Formula	Symmetry	System	Functional	Result
Nb2Sn3S6Se4	P1	In substituting for Sn (next to 4 S and 2 Se), 1 in 6	LDA	calculated energy gap between occupied and unoccupied states 0.000 eV
lead zirconate titanate 50/50	R3m	In-on-Pb substitution (site 2 of 2), 1/8 substitution	HSE06	calculated energy gap between occupied and unoccupied states 1.262 eV; M_tot per cell 1 Bohr magnetons; maximum local spin moment 0.253 Bohr magnetons
AuHS	Aem2	neutral S antisite on the Au site, cell size N_atoms = 48	LDA	calculated energy gap between occupied and unoccupied states 0.000 eV
B20 ruthenium monosilicide	-	Ir-on-Ru substitution, 1/16 substitution	AM05	calculated energy gap between occupied and unoccupied states 0.000 eV
Ga2Al4N3P3	P3m1	-	optPBE-vdW	calculated energy gap between occupied and unoccupied states 0.000 eV
rock-salt gallium(III) nitride	Fm-3m	Te-on-Ga substitution, 1/16 substitution	AM05	calculated energy gap between occupied and unoccupied states 0.000 eV
As4Ga3In3Sb2	Pmm2	-	r2SCAN+rVV10	calculated energy gap between occupied and unoccupied states 0.000 eV
Br2S2Zr	-	Sb-on-S substitution (site 1 of 2) in a sheet, with 25% antimony	BEEF-vdW	calculated energy gap between occupied and unoccupied states 0.258 eV